gaseous MoCl(CO)5, name: pentacarbonylchloromolybdenum / G0W0@ωB97X-D3(BJ)//ωB97X-D3(BJ) (remark: not checked against measurements) / binding energy of occupied level 1 (counted from the highest, with levels of like energy grouped): 8.0 eV / binding energy of occupied level 2 (counted from the highest, with levels of like energy grouped): 8.3 eV / binding energy of occupied level 3 (counted from the highest, with levels of like energy grouped): 8.6 eV / binding energy of occupied level 4 (counted from the highest, with levels of like energy grouped): 9.0 eV / binding energy of occupied level 5 (counted from the highest, with levels of like energy grouped): 10.3 eV / binding energy of occupied level 6 (counted from the highest, with levels of like energy grouped): 10.8 eV
H-terminated Ge(001)-(2×1) except at the reaction site, reaction SiH2Br2(g) → SiH2Br* + Br* (dissociative adsorption) at the two atoms of one dimer (bare Ge and bare Ge), surface supercell of 2.56 nm² / r2SCAN+rVV10 / length of the new Si-Ge bond in the product: 2.38 Å / length of the new Br-Ge bond in the product: 2.34 Å
amorphous phase of InGaZnO4 (270 K/ps quench), O atom (bonded to 2 In, 1 Ga and 1 Zn; 3.46 Å from the defect) at interstitial H (charge -1; as a hydroxyl; nearest metals In at 2.4 Å, In at 2.6 Å, Zn at 2.6 Å, Zn at 2.8 Å and Ga at 2.9 Å) / LAK on r2SCAN geometries (remark: such values missed their lab check; a learned potential made the glass; it may ionize in a larger cell; metals trap two of the electrons, and in HSE06 such forms are almost never as stable as charge +1; includes a lasting rearrangement of the glass; the sign means little, as η is near 1) / quadrupole coupling C_Q of ¹⁷O: -2.85 MHz
CdF2 (111), reaction Cd* + 2 F* + HNMe2(g) → Cd vacancy + CdF(NMe2)(g) + HF(g) at a top Cd atom (originally bonded to 7 F), cell area 1.50 nm² / HSE06-D3(BJ)//r2SCAN+rVV10 (remark: r2SCAN+rVV10 missed its lab check on which materials etch) / overall reaction energy per atom removed: 4.76 eV
SiH3Cl* → SiH2Cl* + H* on the Si-terminated TaSi2(10-12) surface with 7.9 CH3/nm² preadsorbed, A = 1.53 nm² / optB88-vdW//rev-vdW-DF2 (remark: the same calculation in rev-vdW-DF2 missed its lab check on clean surfaces' barriers; the layer has a lower arrangement that the search missed; the surface itself rearranges; any barrier to entering the layer is left out) / energy of the transition state relative to the gas-phase reactant: -0.14 eV
gas-phase dissociative electron attachment e⁻ + CrCp(NH2) → CrCp + NH2⁻ / CCSD(T)//ωB97X-D3(BJ) (remark: not checked against measurements) / thermochemical threshold energy at 0 K: 3.23 eV
BN (boron nitride) (F-43m, cubic), C_{B} center, charge +1, Td symmetry, atom: the defect's C, with 4 N as neighbours / r²SCAN / on-site force constant (stiffest axis, with all other atoms held): 40.1 eV/Å² / on-site force constant (middle axis, with all other atoms held): 39.8 eV/Å² / on-site force constant (softest axis, with all other atoms held): 39.2 eV/Å²
the gas-phase ion-pair formation e⁻ + CoCp(SMe2) → CoCp⁻ + Me2S⁺ + e⁻ / B2GP-PLYP-D3(BJ)//ωB97X-D3(BJ) (remark: not checked against measurements; a structure keeps a stray imaginary mode) / thermochemical threshold energy at 0 K: 9.27 eV
baddeleyite (zirconium(IV) oxide), Ga_{Zr}-V_{O} associate, charge +2, spin 1/2, on the O site with 3 Zr at a mean 2.09 Å, about C1 symmetry, nucleus: Zr with 7 O at 2.03 to 2.68 Å, 2.68 Å from the atom with the most spin / r2SCAN on HSE06 geometries / quadrupole coupling eQVzz/h of ⁹¹Zr: -66.0 MHz / net spin on the atom (in its Voronoi cell): -0.005 electrons
Ti (titanium) (P6_3/mmc, hexagonal), free-standing wire, 1.16 nm across and running along [2-1-10],, 18 atoms/cell / RPBE on rescaled r2SCAN geometries (remark: not checked against measurements; partly reconstructed from the ideal cut) / excess energy over the bulk crystal (0 K): 0.692 eV/atom / excess energy per nominal surface area (0 K): 1.82 J/m²
Lu-substituted polar orthorhombic Hf0.5Zr0.5O2 with Lu on 6.25% of cation sites and 1.56% of the O sites vacant to compensate it, -2% biaxial strain relative to the polar phase's (001) plane, lowest-energy orientation for this phase, one Hf15Zr15Lu2O63 SQS cell / r2SCAN+rVV10 / volume per cation site: 33.64 Å³ / mean in-plane stress (positive if tensile): -1.2 GPa
reaction TiBr4* + Al* → TiBr3* + AlBr* on Al-terminated Al3Ti(110) precovered with 17.1 Al per nm², A = 1.4 nm² / harmonic transition-state theory on rev-vdW-DF2 (remark: this method missed its lab check on clean surfaces' barriers; the surface itself rearranges; the layer rearranges into a higher form than its reference, and a lower one may exist; the path may rise further; only an estimate, as no saddle converged; may be too fast, as any rise to the separated fragments isn't counted) / log10 of the forward rate constant in s⁻¹ (200 °C, per site at unit coverages): 10.1 / log10 of the forward rate constant in s⁻¹ (300 °C, per site at unit coverages): 10.5 / log10 of the forward rate constant in s⁻¹ (400 °C, per site at unit coverages): 10.8